Simulation summary

When an isolated Ge adatom on Ag(111) is calculated with r2SCAN+rVV10, the shortest distance to an Ag atom at the most stable adsorption site is 2.55 angstrom, the adatom z coordinate at its ground-state site, with the clean surface's topmost atom at z = 0 is 1.88 angstrom, the Bader charge at the lowest-energy site is 0.18 e, the adatom local spin magnetic moment, magnitude, by Hirshfeld analysis at the energetically most favourable site is 0.00 Bohr magnetons and the E_hcp − E_fcc is 0.058 eV.